First-principles data

reaction of adsorbed MoCl4 with adsorbed SiI3 to adsorbed MoCl3 and adsorbed SiClI3 on Si-terminated hexagonal MoSi2(10-11)
functional: harmonic transition-state theory on r2SCAN+rVV10//rev-vdW-DF2
remark: the same calculation in rev-vdW-DF2 missed its lab check on barriers; the surface itself rearranges; a lower path, on which other bonds change too, may exist
log10 of the reverse rate constant in s⁻¹ at 300 °C, per site at unit coverages: 1.7

gas-phase dissociative ionization e⁻ + Pt(MeCp)HMe2 → PtHMe2 + MeCp⁺ + 2 e⁻
functional: ωB97M-V//ωB97X-D3(BJ)
remark: not checked against measurements; a ground state's spin is unsure
thermodynamic energy threshold E_thr at 0 K: 11.36 eV

wurtzite ZnO, Pt_Zn, charge state 0 with 2 unpaired spins, Pt displaced off the lattice site
functional: GGA-PBEsol
remark: sensitive to a small gap between the defect's levels
Pt–O stretching force constant for the nearest O among the neighbors of Pt and of its initial site: 9.6 eV/Å²
Pt–O stretching force constant for the 2nd nearest O atom among the neighbors of Pt and of its initial site: 8.9 eV/Å²
Pt–O bond-stretching force constant (3rd to 4th closest O atoms among the neighbours of Pt and of its original site): 3.8 eV/Å²

amorphous indium gallium oxide with an atomic In:Ga ratio of 1:5, O atom (bonded to 1 In and 2 Ga; 3.55 Å from the defect) at interstitial H (charge +1; as a hydroxyl; nearest metals Ga at 2.5 Å, In at 2.6 Å, Ga at 2.6 Å, Ga at 2.7 Å and In at 2.8 Å)
functional: r2SCAN meta-GGA
remark: such values missed their lab check; a learned potential made the glass
C_Q(¹⁷O): 4.99 MHz
asymmetry η_Q of the quadrupole coupling tensor: 0.59

NiSi(010) (clean surface, Pnma indexing, b = shortest axis), Ge atom (bonded to 4 Cl, and to Si of the surface) of intact adsorbed GeCl4, adsorption density 0.89 nm⁻²
functional: PBEsol ΔSCF on r2SCAN+rVV10 geometries
remark: its lab check passed, but had no case like this; the thin slab distorts; the surface is metastable, as it has a lower form; partly dissociated, with a bond stretched by over 18%; a 3p hole stands in for the 3d one; at best metastable, as a reacted form is lower
Ge 3d5/2 binding energy (referenced to the Fermi level, calibrated to one measured line): 30.39 eV

sinoite (Si2N2O), Bi_Si, charge 0, spin 1/2, about C1 symmetry, nucleus: N with 2 Si at 1.69 to 1.70 Å and 1 Bi at 2.12 Å, 3.46 Å from the atom with the most spin
functional: PBEsol on HSE06 geometries
¹⁴N isotropic hyperfine coupling constant: 20.2 MHz
¹⁴N anisotropic hyperfine constant b (A∥ = a + 2b): 3.49 MHz
C_Q(¹⁴N): -2.52 MHz
spin density integrated over the atom's Voronoi cell: 0.067 electrons

hexagonal GaN, nearest-neighbor In_Ga–B_Ga pair, charge +1, C1 symmetry, local vibrational mode: the highest of 9
functional: r2SCAN meta-GGA
harmonic vibrational wavenumber: 972 cm-1
harmonic vibrational frequency with the defect's ¹¹B replaced by ¹⁰B: 1004 cm-1
harmonic wavenumber after ¹⁴N → ¹⁵N isotope substitution at an N site 1.51 Å from the defect B atom: 966 cm-1

SiHF3 adsorbed on Pt(111)
functional: RPBE//rev-vdW-DF2
remark: the same calculation in rev-vdW-DF2 missed its lab check; some starts fell apart, so it may be short-lived
energy of adsorption (negative = exothermic): 0.14 eV
formation energy w.r.t. HF(g) + SiH4(g) + H2(g): -3.38 eV

cyclo-CH2CHCHCHCHCH–Ru adsorbed on Ru(10-15) with 13.3 O per nm² preadsorbed, supercell area of 1.35 nm²
functional: rev-vdW-DF2
remark: the search may have missed a lower arrangement of the layer
Bader net charge Q_ads: 1.23 e
ΔWF on adsorption: -1.54 eV
ω_max of the adsorbate (harmonic): 3107 cm-1

OH-covered amorphous SiO2 (4.1 nm⁻²), etch step (*O)SiF3 + HCl(g) + H2O(g) → *OH + H2O(g) + SiClF3(g) (HCl breaking the last Si-O back bond, with H2O as the proton's relay; once the site has reacted with 2 HF), initial bond lengths at one Si site: Si–F 1.56, 1.57, 1.57 Å, Si–O 1.60 Å, cell area 1.45 nm²
functional: ωB97M-V//r2SCAN+rVV10
remark: r2SCAN+rVV10 missed its lab check on barriers; one patch of a glass that a learned potential made; one site of one small amorphous model; the surface is metastable, as it has a lower form
activation energy E_a, referenced to the adsorbed state: 0.95 eV
saddle-point energy relative to the separated reactants: 0.06 eV
transition-state energy relative to the adsorbed products: 0.38 eV
highest overall barrier between any state and a later state, with the desorption step counted: 1.27 eV

K adatom on freestanding monolayer 1T-SnSe2
functional: rev-vdW-DF2
remark: a shallow level, mostly set by the cell's size; depends on the cell's size; such values missed their lab check
donor level (+/0) above E_v: 0.42 eV
donor level (+/0) below E_c: 0.29 eV
Fermi-level position of the +1/0 charge-state transition, with the vacuum level as zero: -5.75 eV

silicon dangling bond back-bonded to three carbon atoms near the interface of SiO2 with the (1-100) face of 4H-SiC, 0.2 Å into the 4H-SiC from interface 1, total charge 0, reaction: Si• + HF → Si-F + H
functional: r2SCAN+rVV10
remark: one path at one site in one model; not checked against measurements
reaction energy from isolated reactants to isolated products: -0.65 eV

interstitial H in a non-crystalline In-Ga-Zn mixed oxide (In:Ga:Zn = 1:1:2 by moles of metal), independent structural model 1 with 162 atoms
functional: HISS
remark: a learned potential made the glass; the activation energy is too high, to judge by measurements
E_m (long-range, from the deepest site), q = +1: 1.65 eV

a-In–Ga–Zn–O with cation ratio In:Ga:Zn = 2:1:2, In atom (bonded to 5 O; 3.37 Å from the defect) at interstitial H (charge -1; as H on metal; nearest metals Zn at 1.6 Å, In at 2.1 Å, In at 2.6 Å, In at 3.0 Å and In at 3.4 Å)
functional: HSE06 on r2SCAN geometries
remark: such values missed their lab check, which had only other elements; a learned potential made the glass; usually not the lowest form at this charge
¹¹⁵In quadrupole coupling C_Q (eQV_zz/h): 133 MHz

La2O3(0001) (hexagonal, hydroxylated, 10.0 OH/nm²), surface O atom (bonded to H and 3 La, and to Zr of the adsorbate; donating an H bond to O; 0.1 Å below the adsorbate-free surface's top heavy atom) beside the adsorbed product of the step O-Zr(NMe2)3* + H2O → O-Zr(NMe2)2(OH)* + HNMe2 (earlier: Zr(NMe2)4 binds at O-H and loses NMe2 as HNMe2), adsorption density 0.83 nm⁻²
functional: PBEsol ΔSCF on r2SCAN+rVV10 geometries
remark: its lab check passed, but had no case like this; one of several forms of this termination; the surface is metastable, as it has a lower form; the product may have lower forms; a little less sure, as it converged slowly
O 1s binding energy (referenced to the vacuum level of the adsorbate-free surface, calibrated to one measured line): 534.14 eV

MgZnO2, Pmc2₁ phase, with 12.5% of Zn replaced by Ga (2.6 × 10^21 cm^-3), non-SOC calculation, ordered alloy host at its undoped r2SCAN lattice constants, periodic neutral impurity array
functional: TASK on r2SCAN geometries
remark: not checked against measurements
ε_F − ε_c: 1.480 eV